Computed values

crystal  system  method  remark  result
amorphous phase of InGaZnO$_4$ (3 K/ps quench)  Zn atom (neighbours O at 1.92, 1.99, 2.01 and 2.25 Å; nearest metal Zn at 3.04 Å; 3.04 Å from the defect) at an O vacancy (charge +2; the missing O was bonded to 1 In, 1 Ga and 2 Zn; nearest metals Zn at 1.8 Å, Zn at 1.8 Å, Ga at 2.7 Å, In at 3.0 Å and Zn at 3.0 Å)  r2SCAN  such values missed their lab check; a learned potential made the glass; includes a lasting rearrangement of the glass  ⁶⁷Zn C_Q 30.5 MHz; η (EFG) 0.74
compacted amorphous SiO$_2$  one N2 molecule, one amorphous cell, at its Si7O7 ring bottleneck, nearest atom 1.85 Å from the center in the gas-free matrix, minimum penetrant–matrix distance N–O 2.38 Å  transition-state theory on r²SCAN+rVV10  not checked against measurements; the glass is a bond-switching model; uncertain by an order of magnitude or more; a real film may be far more permeable  cell-specific log10 permeability (mol/(m s Pa), dilute gas, T = 25 °C) -58.8; cell-specific log10 permeability (mol/(m s Pa), dilute gas, T = 200 °C) -42.9; cell-specific log10 permeability (mol/(m s Pa), dilute gas, T = 400 °C) -34.7; cell-specific log10 permeability (mol/(m s Pa), dilute gas, T = 900 °C) -26.4
Al(CH3CH(CH2)CH3)2(CH2CHCH2) adsorbed on Al/Rh-terminated RhAl(110)  -  detailed balance with unit sticking on rev-vdW-DF2  this method missed its lab check on binding energies; a bond is so stretched that an adsorbate may be little more than its pieces  log10 k$_{des}$ (s⁻¹) at 200 °C -9.2; log10 k$_{des}$ (s⁻¹) at 300 °C -4.3; log10 k$_{des}$ (s⁻¹) at 400 °C -0.9
H abstraction from adsorbed SiH$_3$OC(CH$_3$)(CHC(CH$_3$)(O)), giving SiH$_2$OC(CH$_3$)(CHC(CH$_3$)(O))* + H*, on Pt(111)  -  RPBE//rev-vdW-DF2  a lower, chelated state may have been missed; it probably has a faster way to split; the saddle is mainly another motion than the bond's breaking; the reactant is unbound in this method, so this means little  E$_a$ from the adsorbed reactant 0.05 eV